Calculated properties

According to r2SCAN, the (3 2 1) surface plane of bismuth titanate (Bi<sub>4</sub>Ti<sub>3</sub>O<sub>12</sub>) in No. 220 (remark: may be polar) has a surface energy of 0.86 J/m2.
At the HSE06 level, magnesium gallate (MgGa<sub>2</sub>O<sub>4</sub>) in No. 74 shows a net moment of 0.00 μB/atom.